| Crystal | Symmetry | System | Theory | Result |
|---|---|---|---|---|
| CsRbP$_2$F$_8$ | C2 | - | TASK | CBM effective mass 1.93 mₑ |
| strontium nickel gallium germanide (Sr$_2$Ni$_2$GaGe) | P4mm | - | SevenNet-l3i5 (machine-learned potential) | ΔE$_f$ -0.46 eV per atom |
| CdPSeS2 | C2/m | - | HSE06+D3 | lattice parameter a 6.395 Å; unit cell dimension b 10.85 Å; c lattice constant 7.201 Å; volumetric mass density 3.976 g cm⁻³; ⟨d$_{NN}$⟩ 2.193 Å; conventional unit cell angle β 106.7 deg |
| omega-phase Zr | - | - | HSEsol | lowest optical phonon frequency at Γ (imaginary shown as negative) 108.8 cm⁻¹ |
| Zr2CS MAX phase | P63/mmc | - | r2SCAN meta-GGA | ΔE$_f$ -1.60 eV per atom |
| Nb-Cu compound NbCu$_5$ | F$\bar{4}$3m | at 6 GPa | PBEsol+DMFT | largest local d moment surviving at long times in the paramagnet 0.163 μB; largest instantaneous d-shell magnetic moment 1.818 μB; quasiparticle mass renormalisation 1.088 |
| zirconium platinum gallium antimonide (Zr$_2$Pt$_2$GaSb) | I$\bar{4}$2d | +2.4% uniaxial strain along [110], other dimensions held | r2SCAN meta-GGA | ⟨d$_{NN}$⟩ 2.693 Å; min. Pt–1NN distance 2.671 Å; distance from Pt to its farthest first-shell neighbor 2.825 Å |
| AlBN$_2$ | R3m | - | PET-MAD-S 1.6 (machine-learned potential) | volume per atom 8.2 Å³ per atom |